Simulation summary

| formula | symmetry | case | functional | remark | theoretical band gap [eV] | experimental value |
|---|---|---|---|---|---|---|
| aluminium phosphide | P42/mnm, no. 136 | - | DFT-LDA | - | 1.67 | AlP (cubic, F-43m): band gap = 2.4 eV (298 K) |
| AuMg4Zr | P6/mmm, no. 191 | - | r2SCAN+SOC | - | 0.00 | - |
| Ag3AuLi4S4 | C2/m, no. 12 | - | DD-PBE0+SOC | - | 2.66 | - |
| Ag2CuIn | I4/mmm | on the lattice of Pd2CuIn | HSE06 hybrid DFT | - | 0.00 | - |
| AlIn2N5Sc2 | R3m, no. 160 | - | HSE06 hybrid DFT | - | 2.97 | - |
| Cl2FrK | R-3m, no. 166 | - | DFT (PBEsol) | - | 4.51 | - |
| AlCV2 | R-3m, no. 166 | - | HSE06 hybrid DFT | - | 0.00 | AlCV2 (MAX phase, P63/mmc): band gap = 0 eV (a metal, no gap) |
| CsI2 | C2/m, no. 12 | - | DD-r2SCANH | - | 3.20 | - |
| ThSi2-type yttrium disilicide | - | +1.5% biaxial strain in the (001) plane | HSE06 hybrid DFT | - | 0.00 | unstrained YSi2 (phase not stated): band gap = 0 eV (metallic, no gap) |
| indium selenoiodide | C2/m, no. 12 | - | DD-RSH-CAM | - | 2.45 | - |
| copper zinc tin sulfide | I-42m, no. 121 | - | rSCAN | - | 0.34 | - |
| Ru2NiCu | R-3m | - | HSE06 hybrid DFT | - | 0.00 | - |
| BaPdSi3 | I4mm, no. 107 | - | optB88-vdW | - | 0.00 | - |
| Zr2SSe2Te | Pm | +0.8% uniaxial strain along [001] | HSE12 | - | 0.52 | - |
| magnesium metavanadate | C2/m, no. 12 | -3.6% uniaxial strain along [100] | evGW0@r2SCAN | doubtful: a label or description may not fit the structure that was computed | 5.50 | - |
| S2Se4SnZr2 | P3m1, no. 156 | - | r2SCAN meta-GGA | - | 0.56 | - |
| mercury(I) fluoride | I4/mmm, no. 139 | - | DFT-LDA | - | 1.34 | - |
| AsPO2F6 | P-1 | - | HSE06+D3(BJ) | - | 7.37 | - |
| Ba2BrInO3 | P4/nmm, no. 129 | - | HSE06 hybrid DFT | - | 3.27 | - |
| CdHgO2 | P4/mmm, no. 123 | - | DFT-LDA | - | 0.00 | - |
| CdPbTe2 | R3m, no. 160 | - | HSE06 hybrid DFT | - | 1.25 | - |
| LiNi2P2 | I4/mmm, no. 139 | +1.5% biaxial strain in the (001) plane | SG4 | - | 0.00 | - |
| β-gallium(II) sulfide | - | - | DD-PBE0 | - | 2.62 | band gap = 2.4 eV (approximate) |
| Ti3MoGa2 | P2/m | - | HSE06 hybrid DFT | - | 0.00 | - |
| CdMgSe2 | P4/mmm, no. 123 | - | r2SCAN meta-GGA | doubtful: the gap is so narrow that the bands may be crossed or inverted | 0.04 | - |
| AsCdHgI3Zn | Pm, no. 6 | - | r2SCAN meta-GGA | - | 1.23 | - |
| Pb4CdSe2Te3 | R3m | - | r2SCAN0 | - | 1.56 | - |
| Ag2CdGeSe4 | I-4, no. 82 | - | HSE06 hybrid DFT | - | 1.14 | - |
| AlBiGaP | Pmm2, no. 25 | - | B3LYP | - | 0.31 | - |
| ScSnTe | P4/nmm, no. 129 | - | HSE06 hybrid DFT | - | 0.00 | - |
| AlNaP2S3Se3 | P1, no. 1 | - | HSE06+D3 | - | 3.22 | - |
| K2PbS3SeTh | Pm, no. 6 | - | DD-r2SCANH+SOC | - | 3.11 | - |